First-principles data

DFT (PBEsol) predicts that AlNi in No. 123 has a resistivity times mean free path, ρλ (along c) of 7.305 10⁻¹⁶ Ω m².

DFT (PBEsol) predicts that TaNbAsP in No. 44 has a lowest optical phonon at the zone centre (negative if imaginary) of 157.9 cm⁻¹.

DFT-LDA gives the (110) surface of CaB6 in Pm-3m (11.7 Å film) a work function of 5.28 eV. When CaB6 (Pm-3m) is measured, the work function is 2.9 eV (thermionic).

PBE+U gives the (1 0 0) facet of hafnium titanate in No. 119 (slab thickness = 5.8 Å) (remark: doubtful: the cells may differ in a second way, such as a distortion that only some of them made, so their differences needn't come from the stated change) an electron affinity of 3.68 eV.

HSE06 hybrid DFT gives the (1 0 1) facet of rutile titanium dioxide (slab thickness = 10.0 Å) a calculated smallest direct gap of 3.625 eV. In the lab, bulk TiO2 (rutile, P42/mnm) shows a smallest direct gap of 3.2 eV.

DFT (PBE) predicts that the (1 1 0) facet of NiAgCu2Al2 in No. 99 (slab thickness = 4.3 Å) has a mean distance to the nearest neighbour of 2.501 Å, a distance between the film's outermost nuclei of 2.486 Å and a shortest distance between two atoms of 2.441 Å.

r2SCAN meta-GGA predicts that the (1 0 0) facet of Y2ScInN4 in No. 119 (slab thickness = 7.2 Å) has an ionization energy of 3.70 eV.

DFT (PBEsol) predicts that WMoO5 in No. 38 has a formation energy of -2.09 eV/atom.

DFT-LDA predicts that the (0 1 0) facet of Cd3SeTe2 in No. 44 (slab thickness = 6.7 Å) has an ionization energy of 5.59 eV.

HSE06 hybrid DFT predicts that a 2D sheet of GeSSe in No. 156 (1-layer) has a calculated band gap of 0.76 eV.

DFT (PBE) gives zinc-blende GaP in F-43m a calculated band gap of 1.58 eV. When it is measured, the band gap is 2.24 eV (sphalerite, 298 K).

DFT (PBEsol) gives the (10-10) surface of hcp Cu in P63/mmc (6.6 Å film) a work function of 4.74 eV. In experiments on Cu (Fm-3m), the work function is 4.65 eV (clean metal electrode).